DFT results

r2SCAN meta-GGA run on amorphous Ge29Ga28Te26Se17 (remark: a learned potential made the glass) finished: static dielectric constant ε0 = 17.234
r2SCAN meta-GGA run on Si₀.₆₉Al₀.₃₁O₀.₉₂₂N₀.₆₁₅ glass (remark: a learned potential made the glass) finished: static dielectric constant ε0 = 7.036
r2SCAN meta-GGA run on amorphous Ge12As7S81 (remark: a learned potential made the glass) finished: static dielectric constant ε0 = 5.551
r2SCAN meta-GGA run on 82SiO₂–18CaO glass (mol%) (remark: a learned potential made the glass) finished: static dielectric constant ε0 = 5.371
r2SCAN meta-GGA run on 57SiO₂–43MgO glass (mol%) (remark: a learned potential made the glass) finished: static dielectric constant ε0 = 6.450
r2SCAN meta-GGA run on amorphous Hf86La14 oxide (remark: a learned potential made the glass) finished: static dielectric constant ε0 = 18.468
r2SCAN meta-GGA run on amorphous Ge32As13Se55 (remark: a learned potential made the glass) finished: static dielectric constant ε0 = 12.723
r2SCAN meta-GGA run on Si₀.₈₆Sr₀.₁₄O₀.₃₉₈N₀.₉₇₅ glass (remark: a learned potential made the glass) finished: static dielectric constant ε0 = 9.188
r2SCAN meta-GGA run on 60In₂O₃–40ZnO glass (mol%) (remark: a learned potential made the glass) finished: static dielectric constant ε0 = 15.712
r2SCAN meta-GGA run on amorphous Hf85Al15 oxynitride with 15% N (remark: a learned potential made the glass) finished: static dielectric constant ε0 = 19.743
r2SCAN meta-GGA run on amorphous Hf60Ti35Lu5 oxide (remark: a learned potential made the glass) finished: static dielectric constant ε0 = 22.238
r2SCAN meta-GGA run on 23.5Nb₂O₅–34.6TiO₂–22.2WO₃–19.8ZrO₂ glass (mol%) (remark: a learned potential made the glass) finished: static dielectric constant ε0 = 22.977